Relaxed structures from a DFT study of these cases:
- an O vacancy with added H near the interface of Al2O3 on GaN(0001)
- an O vacancy near the interface of Al2O3 on GaN(0001)

They can include metastable forms and reference structures, such as a clean host or a free molecule. Learned potentials proposed many of the starting structures, and made any amorphous part.

A periodic cell (Al52Ga75H5N75O78, charge +1), relaxed in r2SCAN:
285
Lattice="11.4785 0 0 -0.4415 11.47 0 -0.3313 -0.3754 23.6772" pbc="T T T"
N 7.86 5.497 0.039
N 0.792 10.088 0.041
N 8.736 2.455 0.107
N 2.524 4.01 0.083
N 10.951 4.782 0.147
N 6.535 0.173 0.233
N 0.333 1.688 0.194
N 4.745 6.266 0.162
N 6.957 8.559 0.153
N 3.901 9.366 0.2
N 1.678 7.062 0.261
N 10.036 7.838 0.315
N 9.153 10.892 0.285
Ga 5.156 1.485 0.675
Ga 2.155 2.195 0.705
Ga 7.352 3.737 0.678
Ga 10.467 3.002 0.783
Ga 4.313 4.47 0.755
Ga 1.224 5.243 0.818
Ga 9.569 6.004 0.82
Ga 6.552 6.753 0.775
Ga 3.478 7.571 0.827
Ga 0.338 8.358 0.847
Ga 5.666 9.832 0.838
Ga 2.542 10.63 0.755
Ga 10.962 11.339 0.807
Ga 8.294 0.733 0.855
Ga 8.674 9.092 0.9
N 5.178 1.444 2.663
N 2.105 2.203 2.673
N 10.492 2.971 2.729
N 7.389 3.73 2.675
N 4.302 4.491 2.714
N 6.523 6.789 2.733
N 2.533 10.624 2.713
N 10.946 11.375 2.745
N 8.28 0.694 2.78
N 1.221 5.264 2.753
N 9.603 6.016 2.763
N 3.431 7.563 2.76
N 0.347 8.332 2.776
N 8.713 9.095 2.818
N 5.641 9.857 2.769
Ga 3.426 0.939 3.346
Ga 5.634 3.216 3.336
Ga 6.5 0.187 3.372
Ga 0.347 1.698 3.364
Ga 8.716 2.485 3.378
Ga 2.543 3.976 3.365
Ga 10.933 4.749 3.394
Ga 7.83 5.499 3.368
Ga 4.756 6.273 3.364
Ga 1.666 7.045 3.401
Ga 10.049 7.806 3.398
Ga 6.946 8.569 3.414
Ga 3.862 9.358 3.377
Ga 0.788 10.114 3.408
Ga 9.169 10.888 3.407
N 6.506 0.181 5.321
N 3.414 0.935 5.305
N 0.335 1.692 5.32
N 8.725 2.469 5.334
N 5.633 3.222 5.297
N 2.531 3.982 5.324
N 10.93 4.748 5.346
N 7.835 5.514 5.319
N 4.748 6.288 5.316
N 1.652 7.041 5.346
N 10.048 7.807 5.347
N 3.857 9.355 5.328
N 0.772 10.104 5.35
N 6.952 8.587 5.355
N 9.169 10.882 5.353
Ga 4.307 4.497 5.929
Ga 11.377 -0.086 5.99
Ga 8.272 0.681 5.971
Ga 5.177 1.446 5.951
Ga 2.093 2.198 5.973
Ga 10.494 2.962 5.979
Ga 7.393 3.736 5.961
Ga 1.213 5.258 5.987
Ga 9.597 6.022 5.969
Ga 6.518 6.795 5.957
Ga 3.421 7.566 5.953
Ga 0.332 8.318 5.988
Ga 8.73 9.091 5.98
Ga 5.623 9.871 5.967
Ga 2.534 10.627 5.973
N -0.095 -0.099 7.945
N 8.27 0.669 7.926
N 5.163 1.448 7.899
N 2.082 2.194 7.936
N 10.499 2.952 7.941
N 7.397 3.738 7.915
N 4.304 4.507 7.876
N 9.589 6.019 7.921
N 6.526 6.815 7.902
N 3.411 7.571 7.902
N 0.33 8.308 7.943
N 8.743 9.089 7.932
N 5.617 9.885 7.918
N 2.519 10.624 7.922
N 1.201 5.257 7.96
Ga 8.72 2.45 8.546
Ga 5.62 3.226 8.514
Ga 2.558 3.977 8.528
Ga 4.753 6.3 8.486
Ga 6.957 8.616 8.527
Ga 3.85 9.36 8.539
Ga 6.491 0.204 8.576
Ga 3.414 0.925 8.572
Ga 0.328 1.666 8.61
Ga 10.887 4.748 8.574
Ga 7.824 5.529 8.562
Ga 1.662 7.053 8.571
Ga 10.046 7.788 8.581
Ga 0.773 10.082 8.6
Ga 9.173 10.88 8.576
N 4.761 6.321 10.409
N 6.455 0.26 10.538
N 3.39 0.916 10.531
N 8.723 2.451 10.489
N 5.614 3.242 10.452
N 2.587 3.972 10.491
N 7.792 5.536 10.531
N 10.046 7.758 10.537
N 6.959 8.667 10.467
N 3.837 9.371 10.481
N 9.191 10.888 10.524
N 0.319 1.633 10.607
N 10.857 4.747 10.556
N 1.68 7.024 10.564
N 0.781 10.022 10.563
Ga 1.208 5.207 10.989
Ga 2.101 2.199 11.136
Ga 10.46 2.93 11.132
Ga 7.38 3.719 11.05
Ga 4.362 4.558 11.052
Ga 6.483 6.868 11.081
Ga 3.472 7.586 11.083
Ga 8.748 9.113 11.083
Ga 5.603 9.928 11.086
Ga 8.26 0.669 11.192
Ga 5.103 1.529 11.201
Ga 0.319 8.242 11.228
Ga 2.519 10.602 11.187
Ga 9.516 6.027 11.267
Ga -0.535 11.27 11.275
H 8.302 0.604 12.725
O 1.116 4.985 12.834
O 7.323 3.364 12.882
O 4.808 4.803 12.887
O 6.531 7.372 12.862
O 3.872 7.509 12.891
O 9.026 8.972 12.921
O 5.281 10.009 12.905
O 4.667 2.03 13.006
O 1.861 2.375 12.984
O 10.425 3.004 13.085
O 9.016 6.152 13.135
O 0.203 7.859 13.137
O -0.28 10.703 13.078
O 2.531 10.82 13.065
Al 0.598 3.484 13.727
Al 8.097 7.677 13.658
Al 5.638 3.363 13.755
Al 5.251 8.409 13.812
Al 8.757 2.93 13.894
Al 4.034 6.051 13.888
Al 0.862 6.385 13.87
Al 10.528 9.203 14.034
Al 4.102 10.898 13.993
Al 1.12 11.139 14.25
Al 3.033 2.354 14.35
O 2.426 6.239 14.726
O 8.681 1.359 14.754
O -0.258 5.397 14.868
Al 9.375 5.785 14.897
O 6.918 8.623 14.866
O 5.574 0.467 14.992
O 4.162 3.655 14.98
O 4.187 9.403 15.006
O 3.123 0.71 15.15
O 5.004 6.821 15.137
O 9.611 7.666 15.101
O 0.448 0.774 15.155
O 6.687 3 15.235
O 9.017 4.069 15.178
O 0.73 9.626 15.204
O 9.444 10.256 15.218
O 1.426 3.131 15.293
Al 10.168 0.516 15.36
Al 7.048 1.187 15.586
O 7.551 5.978 15.697
Al 7.939 9.662 15.921
Al 6.475 7.331 16.147
Al 7.491 4.245 16.297
Al 2.735 6.661 16.413
Al 4.529 0.828 16.493
Al 0.691 1.992 16.587
Al -0.102 5.056 16.597
O 7.282 11.125 16.553
Al 4.376 3.97 16.716
Al 3.951 9.098 16.698
O 10.376 1.481 16.813
Al 0.964 9.187 16.863
O 9.837 5.887 16.996
O 0.983 6.433 16.982
Al 9.573 7.647 16.998
O 7.947 8.318 17.095
O 6.157 1.441 17.205
O 3.833 2.37 17.248
O 5.958 4.519 17.38
O 3.296 5.26 17.395
O 5.311 8.063 17.366
O 10.798 8.854 17.438
O 0.063 3.578 17.494
O 3.962 10.738 17.455
O 8.564 3.853 17.758
Al 9.594 2.466 18.011
H 1.174 6.504 17.969
Al 7.168 0.381 18.077
O 1.553 1.374 18.075
O 1.579 9.829 18.436
O 8.524 1.205 18.74
Al 9.079 5.379 18.703
Al 3.296 2.312 18.93
O 9.671 7.266 19.055
Al 5.08 7.685 19.082
Al 10.258 9.286 19.127
Al 1.547 -0.018 19.191
Al 5.911 4.637 19.207
O 5.916 10.81 19.246
O 2.143 3.681 19.316
O -0.614 11.008 19.269
Al 0.324 3.5 19.387
O 10.73 4.998 19.438
Al 2.983 5.289 19.363
O 4.67 6.019 19.437
O 1.646 6.635 19.391
O 3.73 8.81 19.392
O 8.687 10.139 19.351
Al 4.106 10.661 19.356
O 10.604 2.205 19.482
O 3.399 0.603 19.593
Al 9.886 0.506 19.669
O 4.788 3.29 19.656
O 7.555 5.209 19.708
Al 1.944 8.459 19.671
Al -0.262 6.691 19.902
O 6.505 8.11 19.942
Al 7.12 9.702 19.87
O 0.128 8.505 20.085
O 1.589 -0.299 21.117
O 6.734 2.095 21.323
O 0.543 3.653 21.305
O 3.037 5.15 21.283
O 3.973 10.611 21.315
O 9.338 0.637 21.4
O 3.4 2.29 21.549
O 5.806 4.772 21.522
O 2.044 8.628 21.478
Al 5.237 2.94 21.557
O 8.971 3.856 21.581
O 10.762 6.318 21.604
O 7.245 9.771 21.638
Al 3.165 0.459 21.678
Al 7.605 5.132 21.662
O 8.01 6.926 21.734
O 4.825 7.651 21.734
O 10.026 9.262 21.736
Al 0.477 9.593 21.786
Al 8.346 2.133 21.897
Al 2.238 3.652 21.878
Al 6.628 8.082 21.897
Al 10.607 4.507 21.958
Al 4.479 5.901 21.979
Al 3.664 9.005 22.035
Al 8.768 10.489 22.146
Al 9.603 7.537 22.178
H 6.242 -0.235 22.889
H -0.027 1.292 22.851
H 1.346 6.712 22.919
N 3.088 0.51 23.647
N 5.258 2.866 23.643

A periodic cell (Al52Ga75H5N75O78, charge +1), relaxed in r2SCAN:
285
Lattice="11.4785 0 0 -0.4415 11.47 0 -0.3313 -0.3754 23.6772" pbc="T T T"
N 7.862 5.496 0.04
N 0.792 10.089 0.034
N 8.744 2.456 0.112
N 2.529 3.999 0.06
N 10.956 4.785 0.122
N 6.541 0.169 0.235
N 0.337 1.688 0.192
N 4.75 6.263 0.18
N 6.959 8.556 0.154
N 3.904 9.362 0.219
N 1.686 7.06 0.259
N 10.041 7.84 0.293
N 9.161 10.887 0.265
Ga 5.164 1.481 0.684
Ga 2.156 2.198 0.706
Ga 7.356 3.736 0.682
Ga 10.476 3.01 0.778
Ga 4.311 4.462 0.753
Ga 1.229 5.236 0.801
Ga 9.577 6.004 0.808
Ga 6.558 6.748 0.784
Ga 3.48 7.563 0.84
Ga 0.341 8.353 0.839
Ga 5.673 9.829 0.848
Ga 2.54 10.625 0.766
Ga 10.964 11.34 0.804
Ga 8.304 0.729 0.852
Ga 8.681 9.088 0.891
N 5.183 1.439 2.666
N 2.11 2.2 2.672
N 10.499 2.971 2.724
N 7.393 3.726 2.675
N 4.305 4.485 2.713
N 1.227 5.259 2.742
N 6.53 6.785 2.738
N 2.536 10.62 2.719
N 10.95 11.372 2.741
N 8.287 0.689 2.776
N 9.61 6.014 2.754
N 3.435 7.558 2.768
N 0.351 8.328 2.769
N 8.719 9.091 2.809
N 5.648 9.853 2.775
Ga 5.638 3.212 3.339
Ga 6.508 0.184 3.376
Ga 3.43 0.936 3.35
Ga 0.351 1.696 3.363
Ga 8.724 2.482 3.376
Ga 2.547 3.973 3.366
Ga 10.94 4.748 3.39
Ga 7.839 5.495 3.368
Ga 4.762 6.267 3.367
Ga 1.669 7.039 3.399
Ga 10.055 7.801 3.395
Ga 6.955 8.565 3.417
Ga 3.867 9.354 3.383
Ga 0.79 10.108 3.409
Ga 9.175 10.883 3.407
N 6.513 0.177 5.323
N 3.42 0.93 5.307
N 0.341 1.687 5.319
N 8.732 2.464 5.331
N 5.64 3.217 5.298
N 2.536 3.977 5.323
N 10.937 4.744 5.342
N 7.843 5.508 5.319
N 4.755 6.282 5.318
N 1.658 7.035 5.344
N 10.055 7.802 5.344
N 3.863 9.35 5.331
N 0.777 10.098 5.349
N 6.96 8.582 5.356
N 9.176 10.876 5.351
Ga 4.312 4.491 5.932
Ga 11.383 -0.091 5.993
Ga 8.281 0.677 5.973
Ga 5.182 1.442 5.954
Ga 2.098 2.194 5.976
Ga 10.501 2.958 5.98
Ga 7.4 3.731 5.963
Ga 1.218 5.253 5.989
Ga 9.605 6.017 5.971
Ga 6.527 6.788 5.958
Ga 3.427 7.559 5.955
Ga 0.338 8.313 5.991
Ga 8.739 9.086 5.982
Ga 5.63 9.866 5.969
Ga 2.538 10.622 5.976
N -0.087 -0.106 7.945
N 8.28 0.664 7.928
N 5.169 1.443 7.901
N 2.089 2.19 7.939
N 10.505 2.947 7.942
N 7.403 3.731 7.917
N 4.311 4.5 7.877
N 9.598 6.011 7.922
N 6.536 6.806 7.903
N 3.419 7.564 7.903
N 0.339 8.302 7.944
N 8.754 9.084 7.931
N 5.624 9.879 7.918
N 2.524 10.618 7.923
N 1.208 5.251 7.96
Ga 5.625 3.221 8.519
Ga 2.564 3.973 8.534
Ga 4.762 6.292 8.489
Ga 6.967 8.61 8.523
Ga 3.855 9.354 8.54
Ga 6.5 0.2 8.574
Ga 3.419 0.917 8.575
Ga 0.332 1.66 8.613
Ga 8.728 2.444 8.553
Ga 10.897 4.741 8.581
Ga 7.835 5.52 8.567
Ga 1.67 7.045 8.575
Ga 10.055 7.78 8.584
Ga 0.779 10.075 8.607
Ga 9.183 10.873 8.581
N 4.774 6.313 10.412
N 6.465 0.256 10.534
N 3.394 0.905 10.534
N 8.729 2.445 10.496
N 5.618 3.236 10.457
N 2.594 3.969 10.496
N 7.806 5.524 10.536
N 10.055 7.747 10.538
N 6.972 8.661 10.459
N 3.843 9.365 10.481
N 9.202 10.882 10.528
N 0.322 1.625 10.605
N 10.868 4.737 10.562
N 1.691 7.016 10.565
N 0.786 10.011 10.572
Ga 1.217 5.203 11.006
Ga 2.105 2.193 11.133
Ga 10.467 2.922 11.142
Ga 7.383 3.71 11.062
Ga 4.368 4.554 11.064
Ga 6.5 6.861 11.074
Ga 3.483 7.579 11.084
Ga 8.76 9.105 11.084
Ga 5.616 9.921 11.069
Ga 8.268 0.661 11.195
Ga 5.108 1.52 11.201
Ga 0.328 8.227 11.237
Ga 2.523 10.592 11.201
Ga 9.53 6.017 11.277
Ga -0.523 11.265 11.288
H 8.31 0.596 12.729
O 6.576 7.367 12.849
O 7.312 3.347 12.894
O 4.804 4.792 12.903
O 1.111 4.993 12.85
O 3.894 7.503 12.887
O 9.056 8.967 12.92
O 5.314 10.001 12.887
O 4.667 2.005 13.007
O 1.852 2.374 12.969
O 10.425 2.999 13.099
O 0.209 7.837 13.136
O -0.26 10.715 13.093
O 2.539 10.801 13.085
O 9.048 6.14 13.151
Al 0.599 3.492 13.738
Al 8.134 7.671 13.662
Al 5.623 3.343 13.765
Al 5.294 8.39 13.793
Al 8.752 2.923 13.902
Al 4.049 6.059 13.906
Al 0.877 6.383 13.909
Al 10.547 9.214 14.034
Al 4.129 10.874 13.966
Al 3.007 2.336 14.347
Al 1.125 11.106 14.306
O 8.665 1.354 14.764
O 2.456 6.223 14.752
O 6.95 8.632 14.849
O -0.236 5.378 14.917
Al 9.4 5.765 14.919
O 5.55 0.45 15.003
O 4.15 3.621 14.985
O 4.23 9.393 14.976
O 5.072 6.845 15.096
O 9.601 7.663 15.119
O 0.463 0.745 15.225
O 3.099 0.696 15.172
O 8.973 4.072 15.177
O 0.694 9.539 15.188
O 9.445 10.286 15.208
O 6.663 2.979 15.257
O 1.468 3.098 15.262
Al 10.178 0.548 15.38
Al 7.022 1.179 15.587
O 7.567 5.99 15.747
Al 7.951 9.68 15.902
Al 6.494 7.351 16.143
Al 7.455 4.255 16.29
Al 4.474 0.812 16.488
Al 2.65 6.701 16.464
O 7.277 11.13 16.549
Al 0.706 2.077 16.596
Al 3.96 8.989 16.625
Al 4.294 3.971 16.715
Al -0.001 5.304 16.685
O 10.373 1.649 16.764
O 0.881 6.905 16.811
Al 0.806 8.786 16.756
O 9.839 5.921 17.046
Al 9.515 7.667 17.012
O 7.91 8.352 17.104
O 6.091 1.379 17.223
O 3.794 2.362 17.279
O 5.891 4.514 17.366
O 3.167 5.25 17.39
O 5.336 8.063 17.373
O 10.668 8.933 17.446
O 0.247 3.762 17.481
O 3.823 10.656 17.46
O 8.519 3.883 17.763
H 2.434 10.196 17.862
Al 9.506 2.482 18.008
Al 7.15 0.355 18.071
O 1.493 1.424 18.121
O 1.568 9.843 18.288
O 8.496 1.199 18.726
Al 9.065 5.391 18.722
Al 3.349 2.319 18.991
O 9.665 7.295 19.109
Al 5.063 7.669 19.071
Al 1.492 0.044 19.217
Al 5.896 4.634 19.19
Al 10.218 9.282 19.152
O 5.902 10.778 19.233
Al 0.343 3.512 19.342
O -0.631 11.012 19.295
O 10.576 2.24 19.423
O 2.184 3.662 19.395
Al 2.932 5.311 19.364
O 4.639 6.003 19.406
O 3.703 8.808 19.413
O 8.662 10.166 19.354
Al 4.128 10.647 19.432
O 10.702 4.993 19.463
O 1.643 6.605 19.456
O 3.388 0.562 19.561
Al 9.872 0.528 19.66
O 4.844 3.249 19.676
O 7.53 5.221 19.707
Al 1.963 8.364 19.718
Al -0.222 6.687 19.864
O 6.479 8.095 19.949
Al 7.114 9.676 19.864
O 0.177 8.546 20.02
O 1.593 -0.294 21.112
O 6.744 2.068 21.341
O 0.533 3.63 21.288
O 3.048 5.146 21.303
O 3.976 10.606 21.338
O 9.348 0.649 21.393
O 3.408 2.263 21.526
O 5.804 4.77 21.535
O 2.042 8.626 21.505
Al 5.258 2.932 21.568
O 8.964 3.863 21.575
O 10.798 6.339 21.586
O 7.248 9.761 21.63
Al 3.162 0.452 21.713
Al 7.598 5.134 21.664
O 8.013 6.924 21.731
O 4.818 7.641 21.743
O 10.038 9.259 21.686
Al 2.237 3.64 21.84
Al 0.48 9.596 21.781
Al 8.354 2.14 21.909
Al 10.613 4.519 21.921
Al 6.626 8.073 21.904
Al 4.477 5.889 22.003
Al 3.665 8.992 22.063
Al 8.774 10.489 22.125
Al 9.615 7.53 22.152
H -0.023 1.298 22.848
H 6.249 -0.237 22.892
H 1.357 6.709 22.916
N 5.261 2.86 23.644
N 3.09 0.504 23.657

A periodic cell (Al52Ga75H5N75O78, charge +3), relaxed in HSE06:
285
Lattice="11.4785 0 0 -0.4415 11.47 0 -0.3313 -0.3754 23.6772" pbc="T T T"
N 7.837 5.489 0.044
N 8.727 2.447 0.121
N 2.518 4.006 0.1
N 10.942 4.78 0.132
N 0.782 10.084 0.052
N 6.525 0.168 0.245
N 0.322 1.685 0.206
N 4.725 6.259 0.173
N 6.94 8.542 0.168
N 3.889 9.361 0.207
N 1.667 7.062 0.276
N 10.022 7.833 0.314
N 9.146 10.878 0.308
Ga 5.146 1.48 0.684
Ga 2.139 2.195 0.724
Ga 7.343 3.728 0.685
Ga 10.462 3.006 0.783
Ga 4.299 4.467 0.772
Ga 1.206 5.244 0.821
Ga 9.561 5.996 0.812
Ga 6.533 6.743 0.788
Ga 3.461 7.57 0.841
Ga 5.654 9.826 0.846
Ga 2.531 10.626 0.765
Ga 10.955 11.338 0.819
Ga 8.287 0.724 0.866
Ga 0.324 8.353 0.855
Ga 8.661 9.076 0.909
N 5.17 1.449 2.67
N 2.099 2.208 2.688
N 10.488 2.976 2.732
N 7.379 3.732 2.679
N 4.294 4.494 2.727
N 6.512 6.788 2.743
N 2.526 10.627 2.723
N 8.274 0.694 2.789
N 1.213 5.267 2.759
N 9.596 6.017 2.76
N 3.422 7.565 2.773
N 0.338 8.335 2.785
N 8.704 9.092 2.825
N 5.632 9.858 2.777
N 10.942 11.378 2.756
Ga 3.418 0.942 3.349
Ga 5.626 3.22 3.339
Ga 6.492 0.19 3.37
Ga 0.339 1.703 3.366
Ga 8.713 2.489 3.371
Ga 2.534 3.982 3.37
Ga 10.926 4.753 3.392
Ga 7.825 5.502 3.364
Ga 4.747 6.277 3.371
Ga 1.656 7.048 3.403
Ga 10.042 7.806 3.398
Ga 6.939 8.57 3.414
Ga 3.854 9.361 3.381
Ga 0.781 10.115 3.413
Ga 9.165 10.886 3.403
N 6.501 0.19 5.323
N 3.41 0.945 5.314
N 0.336 1.701 5.329
N 8.726 2.48 5.331
N 5.628 3.235 5.305
N 2.526 3.993 5.335
N 7.833 5.527 5.319
N 4.742 6.298 5.33
N 3.85 9.363 5.337
N 10.929 4.759 5.35
N 1.648 7.05 5.355
N 10.049 7.817 5.352
N 6.95 8.595 5.359
N 0.77 10.112 5.36
N 9.171 10.887 5.353
Ga 8.275 0.689 5.944
Ga 5.174 1.457 5.939
Ga 7.394 3.749 5.941
Ga 4.3 4.508 5.929
Ga 6.515 6.804 5.947
Ga 11.376 -0.077 5.984
Ga 2.091 2.211 5.97
Ga 10.495 2.973 5.968
Ga 1.21 5.271 5.984
Ga 9.597 6.034 5.959
Ga 3.413 7.575 5.952
Ga 0.33 8.328 5.989
Ga 8.73 9.1 5.969
Ga 5.619 9.878 5.951
Ga 2.529 10.638 5.97
N 8.28 0.683 7.903
N 5.166 1.467 7.9
N 10.508 2.967 7.942
N 7.403 3.759 7.902
N 4.298 4.524 7.892
N 9.595 6.039 7.918
N 6.523 6.829 7.904
N 3.404 7.587 7.915
N 8.746 9.106 7.932
N 5.615 9.895 7.91
N 2.517 10.644 7.933
N -0.09 -0.083 7.95
N 2.089 2.216 7.95
N 1.203 5.277 7.972
N 0.335 8.323 7.958
Ga 6.507 0.216 8.52
Ga 8.723 2.463 8.504
Ga 5.631 3.25 8.48
Ga 2.548 4.001 8.53
Ga 7.833 5.549 8.533
Ga 4.75 6.321 8.469
Ga 6.96 8.632 8.5
Ga 3.848 9.377 8.518
Ga 3.417 0.943 8.555
Ga 0.335 1.681 8.594
Ga 10.891 4.767 8.558
Ga 1.659 7.066 8.581
Ga 10.048 7.806 8.572
Ga 0.771 10.099 8.597
Ga 9.175 10.897 8.555
N 8.726 2.466 10.448
N 5.641 3.274 10.437
N 4.758 6.346 10.413
N 6.485 0.272 10.484
N 3.41 0.944 10.548
N 2.577 4.004 10.53
N 10.854 4.767 10.546
N 7.804 5.567 10.514
N 10.048 7.785 10.542
N 6.958 8.691 10.455
N 3.838 9.397 10.477
N 9.195 10.914 10.517
N 0.341 1.654 10.624
N 1.684 7.039 10.611
N 0.783 10.047 10.581
Ga 7.418 3.75 11.005
Ga 4.371 4.574 10.999
Ga 1.182 5.229 11.039
Ga 6.494 6.893 11.028
Ga 5.608 9.964 11.023
Ga 5.164 1.534 11.089
Ga 2.112 2.224 11.118
Ga 10.452 2.946 11.073
Ga 3.479 7.618 11.067
Ga 8.747 9.139 11.06
Ga 8.272 0.697 11.157
Ga 9.526 6.051 11.245
Ga 0.315 8.267 11.239
Ga 2.522 10.623 11.171
Ga -0.54 11.29 11.263
H 8.259 0.677 12.702
O 6.523 7.377 12.84
O 4.868 2.041 12.949
O 7.433 3.469 12.869
O 4.826 4.808 12.875
O 0.941 4.976 12.898
O 3.963 7.596 12.907
O 8.972 9.017 12.918
O 5.295 10.1 12.867
O 10.436 2.922 13.02
O 1.999 2.404 13.076
O 9.03 6.182 13.147
O -0.334 10.741 13.104
O 2.527 10.824 13.081
O 0.176 7.91 13.152
Al 8.089 7.681 13.619
Al 0.597 3.376 13.651
Al 5.767 3.471 13.694
Al 5.341 8.528 13.698
Al 4.068 6.091 13.787
Al 8.841 2.986 13.904
Al 0.835 6.431 13.92
Al 10.481 9.221 14.028
Al 4.093 10.875 14.019
Al 3.453 2.153 14.06
Al 1.089 11.108 14.241
O 2.475 6.225 14.607
O 8.7 1.377 14.77
Al 9.362 5.928 14.921
O 6.826 8.462 14.919
O 5.649 0.447 14.975
O 4.26 3.474 14.98
O 4.339 9.388 15.05
O 3.268 0.7 15.106
O 0.509 0.817 15.139
O -0.282 5.862 15.109
O 9.387 7.798 15.126
O 6.838 3.116 15.163
O 9.348 4.093 15.218
O 0.688 9.651 15.228
Al 10.214 0.504 15.3
O 9.363 10.288 15.264
Al 7.047 1.354 15.442
O 0.67 3.367 15.396
O 4.85 6.519 15.35
O 7.548 5.834 15.623
Al 8.052 9.341 15.959
Al 10.94 4.473 16.218
Al 3.205 6.559 16.184
Al 6.465 7.133 16.2
Al 7.477 4.226 16.427
Al 4.582 0.905 16.499
Al 0.578 1.953 16.648
Al 5.143 9.684 16.586
Al 4.374 3.931 16.713
O 6.833 10.448 16.721
O 10.339 1.361 16.805
O 1.938 7.631 16.896
Al 0.882 9.161 16.878
O 6.368 1.441 17.08
O 9.823 5.762 17.087
O 7.892 8.012 17.161
O 3.907 2.344 17.323
O 3.235 5.198 17.299
Al 9.562 7.48 17.261
O 5.272 8.033 17.324
O 5.939 4.518 17.404
O 10.727 8.792 17.462
O 4.166 10.86 17.474
O -0.184 3.461 17.636
H 1.695 7.124 17.719
O 8.542 3.733 17.783
Al 7.155 0.248 18.04
O 1.516 1.353 18.049
Al 9.629 2.372 18.046
O 1.57 9.836 18.39
O 8.557 1.031 18.63
Al 9.095 5.244 18.782
Al 3.318 2.323 19.01
O 9.689 7.192 19.105
Al 5.023 7.704 19.081
Al 1.538 -0.035 19.178
Al 10.269 9.274 19.184
O 2.1 3.666 19.276
Al 5.868 4.655 19.287
Al 2.901 5.291 19.345
O 1.614 6.643 19.29
O 5.914 10.824 19.333
O -0.626 10.978 19.276
O 4.595 6.023 19.351
O 3.707 8.84 19.408
O 8.673 10.053 19.363
Al 4.1 10.67 19.417
Al 0.273 3.429 19.455
O 3.371 0.587 19.572
O 10.544 2.115 19.573
O 10.687 4.919 19.604
Al 9.852 0.426 19.703
O 4.779 3.282 19.68
O 7.542 5.164 19.709
Al 1.93 8.481 19.671
Al -0.223 6.645 19.907
O 6.457 8.102 19.936
Al 7.105 9.679 19.925
O 0.135 8.484 20.083
O 1.579 -0.32 21.111
O 6.731 2.127 21.326
O 0.546 3.595 21.334
O 3.005 5.143 21.263
O 3.945 10.618 21.337
O 9.266 0.586 21.407
O 3.376 2.277 21.525
O 5.773 4.797 21.481
O 2.033 8.615 21.478
Al 5.228 2.935 21.592
O 8.955 3.849 21.602
O 10.802 6.336 21.626
Al 3.13 0.447 21.712
Al 7.591 5.113 21.695
O 8.006 6.906 21.727
O 4.8 7.634 21.732
O 10.025 9.252 21.726
O 7.24 9.72 21.674
Al 0.474 9.582 21.806
Al 8.334 2.124 21.919
Al 2.23 3.641 21.907
Al 10.604 4.51 21.925
Al 6.61 8.043 21.922
Al 4.434 5.896 22.001
Al 3.647 8.998 22.043
Al 9.603 7.522 22.177
Al 8.754 10.455 22.18
H 6.233 -0.243 22.904
H -0.028 1.293 22.865
H 1.325 6.715 22.936
N 5.242 2.865 23.644
N 3.071 0.512 23.662
